Computed values

With r2SCAN+rVV10, we obtain for the reaction O-H* + SiH2Me2 → O-SiHMe2* + H2 (first ligand exchange) on hydroxylated α-cristobalite SiO2(101) (single silanols, 4.9 OH/nm²) (1.63 nm² cell) (remark: not checked against measurements) a reactant Ead (negative for exothermic adsorption) of -0.40 eV, an energy of reaction ΔEr (reactants and products both separated) of -1.23 eV, a pre-desorption reaction energy E_rxn (vs. separated reactants) of -1.27 eV and a volatile by-product desorption energy of 0.04 eV.